DFT results

CaBNO5 (P3121) was studied in PBEsol, where its hole mass (harmonic mean over directions) equals 1.431 m_e.
KNaZnCdSbAs (P3m1) was studied in r²SCAN, where its hole mass (harmonic mean over directions) equals 0.106 m_e and its median energy of the optical transitions equals 3.175 eV.
Al5PSb4 (I-4) (under an applied pressure of 4.5 GPa) was studied in TASK, where its hole mass (harmonic mean over directions) equals 0.298 m_e.
Within PBEsol, InAl4AsPSb3 (P1) (ordering with P1 symmetry, 80% of pairs unlike) (remark: doubtful) is found to have a hole mass (harmonic mean over directions) of 0.181 m_e.
Mg2HfZrN4 (P2/m) (+2% biaxial strain in the (001) plane) was studied in MGGAC, where its hole mass (harmonic mean over directions) equals 0.503 m_e.
CuAl3As2Se2 (P-4m2) was studied in mBJ, where its hole mass (harmonic mean over directions) equals 0.706 m_e.
Within r²SCAN, NaPbCoH6 (F-43m) (remark: doubtful) is found to have a hole mass (harmonic mean over directions) of 1.762 m_e.
Within r²SCAN, BaLiBiTe3 (P21/m) is found to have a hole mass (harmonic mean over directions) of 0.748 m_e.
Within PBEsol, low cristobalite (SiO2) is found to have a hole mass (harmonic mean over directions) of 1.785 m_e.
Within MS-B86bl, ZrFe2Sn (Fm-3m) is found to have a hole mass (harmonic mean over directions) of 0.403 m_e.
Ga7AlTeSe7 (P3m1) was studied in r2SCAN+D3(BJ), where its hole mass (harmonic mean over directions) equals 0.286 m_e.
FePSe (P21/c) was studied in PBEsol (remark: doubtful: the gap is so narrow that the bands may be inverted), where its hole mass (harmonic mean over directions) equals 0.934 m_e.
CaMgMo2N6 (P1) ((010) biaxial strain, ε = -1%) was studied in vdW-DF (remark: doubtful: the gap is so narrow that the bands may be inverted), where its hole mass (harmonic mean over directions) equals 1.051 m_e.
C12H14Cl4N4O2Pt (P-1) (under an applied pressure of 4.5 GPa) was studied in rVV10 (remark: doubtful), where its hole mass (harmonic mean over directions) equals 4.488 m_e.
Sr2CaSn3O9 (Pm) was studied in PBEsol, where its hole mass (harmonic mean over directions) equals 2.461 m_e.
Within HLE17, C13H16Ru (P212121) (under an applied pressure of 4 GPa) (remark: doubtful) is found to have a hole mass (harmonic mean over directions) of 8.041 m_e.
Within PBEsol, LiCu2TaSeS3 (Imm2) (remark: doubtful) is found to have a hole mass (harmonic mean over directions) of 0.785 m_e.
AgNaIn2S4 (I-42m) was studied in LDA (remark: doubtful), where its hole mass (harmonic mean over directions) equals 0.468 m_e.
Within mTASK, C14H20MnN2S10 (P-1) is found to have a hole mass (harmonic mean over directions) of 1.941 m_e and a largest spin moment on one atom of 4.624 μB.
Within PBEsol, BaLa2Nb2O9 (I4/mmm) (remark: doubtful) is found to have a hole mass (harmonic mean over directions) of 1.740 m_e.
Within GLLB-SC, KAuCdS2 (P2/c) (+1% uniaxial strain along [100]) is found to have a hole mass (harmonic mean over directions) of 1.121 m_e.
Within HSE06, HfGe2Si3N8 (Cc) (remark: doubtful) is found to have a hole mass (harmonic mean over directions) of 1.847 m_e.
Within PBEsol, Mg2Pb3S3Se2 (Imm2) is found to have a hole mass (harmonic mean over directions) of 0.243 m_e.
MgLi2SnS4 (I-42m) was studied in MS1 (remark: doubtful), where its hole mass (harmonic mean over directions) equals 0.834 m_e.
Within BEEF-vdW, RhSi4O10 (P4/ncc) is found to have a hole mass (harmonic mean over directions) of 3.280 m_e and a largest spin moment on one atom of 1.694 μB.
6H-SiC (sheared by +2.25% between the [1-100] and [11-20] axes) was studied in SCAN, where its hole mass (harmonic mean over directions) equals 0.660 m_e and its median energy of the optical transitions equals 8.020 eV. When unstrained SiC (6H, P63mc) is measured, the hole mass is 1 m_e.
NaCdI3 (R-3) (under biaxial strain of +2% in the (0001) plane, other dimensions fixed) was studied in r²SCAN, where its hole mass (harmonic mean over directions) equals 1.202 m_e.
MgHgTe2 (Aem2) was studied in r²SCAN, where its hole mass (harmonic mean over directions) equals 0.259 m_e and its energy relative to the I-42d order equals -1.269 meV/atom.
Within PBEsol, La2NTeF (C2/m) (remark: doubtful) is found to have a hole mass (harmonic mean over directions) of 0.636 m_e.
Within TM, Cu2CdSiTe4 (Ama2) is found to have a hole mass (harmonic mean over directions) of 0.198 m_e and a median energy of the optical transitions of 3.257 eV.
MgSb4O8 (P-1) was studied in LDA, where its hole mass (harmonic mean over directions) equals 1.628 m_e.
SbAlBr6 (C2/m) was studied in r2SCAN+D3(BJ) (remark: doubtful), where its hole mass (harmonic mean over directions) equals 1.841 m_e.